Simulation summary

| formula | symmetry | case | theory | remark | result | observed |
|---|---|---|---|---|---|---|
| SrCdS₂O₈ | R-3, rhombohedral | - | TASK | - | calculated VBM–CBM gap 6.70 eV | - |
| Ba5BiAsO2 | Cm | - | rMS-RPBEl | doubtful: it includes the strain energy of another functional's geometry | formation enthalpy -1.64 eV per atom | - |
| Ba₃Au₂Zn₂P₄ | P-3m1, trigonal | at 4 GPa | r²SCAN | - | DOS within ~0.4 eV of EF 0.150 states/eV per atom | - |
| ZnAl₄Sb₄Te | R3m, rhombohedral | - | HSE06 | doubtful: it includes the strain energy of another functional's geometry | formation enthalpy -0.34 eV per atom | - |
| MoN | P6₃/mmc, hexagonal | ε_biax = -0.5% in the (11-20) plane | r²SCAN | - | a 2.838 angstrom; lattice parameter c 11.33 angstrom; crystal density 9.201 g/cm3; average nearest-neighbour interatomic distance 2.148 angstrom; minimum distance from Mo to its nearest neighbors 2.130 angstrom; maximum first-shell bond length around molybdenum 2.205 angstrom | unstrained MoN (hexagonal): density 9.2 g/cm³ (298 K) |
| CuAl₃P₂Te₂ | P-4m2, tetragonal | - | r²SCAN | doubtful | hole effective mass mh* harmonically averaged over directions 0.431 mₑ | - |
| AuCu₅Sn₆ | C2/m, monoclinic | - | PET-MAD-S 1.6 (machine-learned potential) | - | wavenumber of the lowest-lying optical phonon at the Brillouin zone centre (negative if imaginary) 38.45 1/cm | - |
| VTi₅ZrN₇ | R3m, rhombohedral | - | PBEsol | - | calculated VBM–CBM gap 0.00 eV | - |
| Sr₅CaO₆ | C2/m, monoclinic | - | HSE06 | - | minimum distance from O to its nearest neighbors 2.485 angstrom; maximum first-shell bond length around oxygen 2.628 angstrom | - |
| K2LaNb5O15 | P4/mbm | -3.6% biaxial strain in the (001) plane, other dimensions held | PBEsol | - | hole effective mass mh* harmonically averaged over directions 2.457 mₑ; E_strain 42.85 meV atom⁻¹; average in-plane stress (tensile positive) -14.88 GPa | - |
| Cs2KMoBrCl5 | I4mm | - | DD-r2SCANH | - | magnetic moment per atom 0.30 μB per atom | - |
| Ni₃In | P6₃/mmc, hexagonal | - | PBEsol | - | magnetic moment per atom 0.12 μB per atom | - |
| Au₄Cu₃Li | I4/mmm, tetragonal | - | HSE06 | without LO-TO splitting | highest-frequency Γ mode without LO–TO splitting 375 1/cm | - |
| Ca₂LuNi₇P₃ | I-4m2, tetragonal | constrained to the Ca₂LuPt₇P₃ lattice | PBEsol | - | average nearest-neighbour interatomic distance 2.510 angstrom; average first-shell bond length around the Ni site 2.577 angstrom | - |
| Pb₂AlNbO₆ | Fm-3m, cubic | - | PBEsol | - | hole effective mass mh* harmonically averaged over directions 0.421 mₑ; Hill shear modulus 95.65 GPa; Young's modulus (Voigt–Reuss–Hill average) 244.9 GPa; elastic tensor component C11 292.2 GPa; elastic tensor component C12 132.4 GPa | - |
| IrCoSi | P4/nmm, tetragonal | - | HSE06 | - | calculated VBM–CBM gap 0.00 eV | - |